Task: estimate the optB88-vdW//rev-vdW-DF2 result for the reaction Ir(MeCp)(chd)* + O* → Ir(cyclo[CH2CHCHCHCHCH])(MeCp)* + OH* on Ir(211) precovered with 7.7 O per nm² (1.82 nm² cell, chd: 1,3-cyclohexadiene) (remark: the same calculation in rev-vdW-DF2 missed its lab check on clean surfaces' barriers; the barrier may be far too high, as the path may not begin at the reactant's lowest pose; it binds differently on the clean surface; the clean surface's cell may differ in width).
Answer: coverage-induced shift of the transition-state energy from its clean-surface value, both relative to the gas phase 3.41 eV

Q: What does r2SCAN+rVV10//rev-vdW-DF2 give for HCHO(ads) → CH2(ads) + O(ads) on Me-amd-precovered (2.5 nm⁻²) Rh(111) (1.57 nm² cell, Me-amd: N,N'-dimethylacetamidinate) (remark: the same calculation in rev-vdW-DF2 missed its lab check on clean surfaces' barriers; the slab's lower magnetic state isn't used; the clean surface's cell may differ in width)?
A: The coverage-induced shift of the transition-state energy from its clean-surface value, both relative to the gas phase is -0.02 eV.

Q: What does optB88-vdW//rev-vdW-DF2 give for HI* dissociation into H* and I* on C6H6-covered Mo(110) (C6H6 coverage 1.7 nm⁻²) (cell cross-section 1.75 nm^2) (remark: the same calculation in rev-vdW-DF2 missed its lab check on clean surfaces' barriers; the clean surface was searched harder than the layer; the clean surface's cell may differ in width; the clean surface's value is doubtful)?
A: The coverage-induced shift of the transition-state energy from its clean-surface value, both relative to the gas phase is -0.01 eV.

Task: estimate the optB88-vdW//rev-vdW-DF2 result for the reaction Ru(CH2CHCHCH2)(PhEt)* + O* → Ru(cyclo[C(CHCH3)CHCHCHCHCH])(CH2CHCHCH2)* + OH* on Ru(0001) precovered with 7.5 O per nm² (1.59 nm² cell, PhEt: ethylbenzene) (remark: the same calculation in rev-vdW-DF2 missed its lab check on clean surfaces' barriers; the barrier may be far too high, as the path may not begin at the reactant's lowest pose; the barrier may be too low, as DFT didn't follow the whole path; the clean surface's cell may differ in width).
Answer: coverage-induced shift of the transition-state energy from its clean-surface value, both relative to the gas phase 1.28 eV